Calculated properties

* MgGeTeO6 [No. 102]: DD-r2SCANH with spin-orbit coupling difference between the lowest direct and fundamental band gaps (E_dir − Eg) in DD-r2SCANH 0.00 eV
* Li4ZnTeO6 [No. 12]: HSE06 hybrid DFT volume per atom 9.1 Å^3/atom
* zinc tungstate [No. 216]: HSE06 hybrid DFT calculated band gap 6.67 eV
* Cu6GeMoS8 [F-43m]: r2SCAN meta-GGA ρ_calc 4.62 g cm⁻³, formation energy with respect to competing phases 47 meV atom⁻¹, E_coh 3.98 eV per atom
* LuAuO2 [No. 194]: r2SCAN meta-GGA formation energy -2.42 eV per atom
* BeZr4Ta2Br12 [No. 2]: r2SCAN+rVV10 total magnetic moment per atom 0.00 μ_B/atom
* germanium monosulfide [No. 31]: HSE06 hybrid DFT calculated band gap 1.21 eV [lab value: GeS (Pnma): band gap = 1.6 eV]
* MgZr2TiN4 [R-3m]: MS2 volume per atom 11.0 Å^3/atom
* CsK2Sc9Te12 [No. 162]: r2SCAN+rVV10 formation energy -1.41 eV per atom
* (114) V7Ir surface [No. 139]: r2SCAN meta-GGA E_vac − EF 4.76 eV
* CsMo2O4F5 [C2/c]: HSE06+D3 formation energy -2.35 eV per atom
* GdY17FeGa5O36 [No. 8]: r2SCAN meta-GGA (remark: the magnetic order is undecided) total magnetic moment per atom 0.03 μ_B/atom
* bismuth selenide [No. 11]: r2SCAN+rVV10 formation energy -0.43 eV per atom [lab value: Bi2Se3 (R-3m): formation enthalpy = -33.9 kcal/mol, or -0.294 eV/atom (298 K, free-energy function of solid estimated, Knudsen effusion)]
* HfVO3 [No. 148]: r2SCAN+U ρ_calc 7.78 g cm⁻³, formation energy with respect to competing phases 61 meV atom⁻¹
* LaHgBi2 [No. 123]: r2SCAN+rVV10 K0 57 GPa
* CuBe2InTe4 [I-42m], (101) surface: r2SCAN+rVV10 surface energy per unit area 0.59 J/m^2
* Hg4Ge23 [No. 223]: r2SCAN meta-GGA shear modulus 48 GPa, E 115 GPa
* LaIr2O6 [No. 162]: r2SCAN meta-GGA K0 151 GPa
* TlHoO2 [No. 166]: r2SCAN meta-GGA K0 98 GPa
* Ga2AlP3 [P3m1]: r2SCAN meta-GGA volume per atom 20.4 Å^3/atom
* (010) M-type gadolinium tantalate surface, against: SiC: band alignment (HSE06, as a correction to r2SCAN) HSE06 electron injection barrier from cubic SiC 1.58 eV, HSE06 valence band offset (hole barrier) from cubic SiC 1.90 eV, HSE06 barrier height min(Φe, Φh) from SiC (cubic) for the most stable surface orientation 1.58 eV
* Ca2CrTc2O12 [No. 60]: r2SCAN meta-GGA ρ_calc 2.52 g cm⁻³, formation energy with respect to competing phases 37 meV atom⁻¹, E_coh 5.30 eV per atom
* Sr4Zr4O11 [No. 6]: r2SCAN meta-GGA formation energy -3.41 eV per atom
* Rb2ZnZrSeS3 [Cm]: r2SCAN meta-GGA shear modulus 22 GPa, E 56 GPa